Simulation summary

Formula  Functional  Result
CaF2-type NiSi$_2$(110)/cubic LuMg(110) junction  r2SCAN+rVV10  work of separation per unit area 3.35 J/m^2; shortest nearest-neighbor distance across the interface 2.67 angstrom; contact potential across the interface 0.760 eV
rhombohedral KNdS$_2$(10-14)/tetragonal CdZnTe$_2$(112) [zincblende (110)] junction  r2SCAN+rVV10  work of separation per unit area 0.412 J/m^2; shortest nearest-neighbor distance across the interface 2.62 angstrom; interface dipole (ID) -1.08 eV